* 4-layer stack of BN in Ab Bc Cb Ba stacking, stacking order: bottom → top, anions: uppercase: LDA (remark: not checked against measurements) valence band edge Ev relative to the vacuum above the top surface -5.835 eV, conduction band minimum relative to the top vacuum level -1.840 eV
* parallel SnSe2 homobilayer with the stacking sequence AbC BcA, stacking order: bottom → top, anions: uppercase: HSE06 on r2SCAN+rVV10 geometries (remark: not checked against measurements) E_VBM − E_vac(top) at 0.29 of the way from Γ to M -6.503 eV, fraction of the VBM state localized on layer 1 from the bottom 50 %, fraction of the VBM state localized on layer 2 from the bottom 50 %, CBM at M vs. vacuum (top surface) -5.291 eV, layer-resolved CBM weight (layer 1, numbered bottom to top) 50 %, layer-resolved CBM weight (layer 2, numbered bottom to top) 50 %